[hybrid DFT (HSE06)] B2NP in P3m1, (11-20) surface, 7.2 Å film: calculated band gap = 1.83 eV
[MACE-MPA-0+D3(BJ) (machine-learned potential)] rock-salt silver chloride, (0 0 1) surface plane, slab thickness = 8.4 Å: surface energy = 0.37 J/m2
[GFN1-xTB (tight binding)] CSi7 in R3m: density of states within about 0.4 eV of the Fermi level = 0.079 states/eV per atom
[DFT (r2SCAN)] rhombohedral CdS2Zn in R3m, #160, Al substitutional on Zn (site 2 of 2), substitution level 1/8: calculated widest gap near the Fermi level = 1.601 eV, calculated gap between filled and empty levels = 0.000 eV
[DFT (PBEsol)] tetragonal Al2NiRu in P4/mmm, #123, (1 1 0) surface plane, slab thickness = 12.6 Å: surface energy = 2.21 J/m2
[PET-OMat-S (machine-learned potential)] orthorhombic Fe3NiP2 in Pmn21, #31, (1 0 0) surface plane, slab thickness = 7.0 Å: surface energy = 1.86 J/m2
[PET-OMat-S+D3(BJ) (machine-learned potential)] monoclinic AlGaSeTe in Pm, #6: energy of mixing from Al2TeSe and Ga2TeSe in the R3m structure = -17.16 meV/atom
[DFT (PBEsol)] trigonal PtSeTe in P3m1, #156, (11-20) surface plane, slab thickness = 7.8 Å: work function = 5.06 eV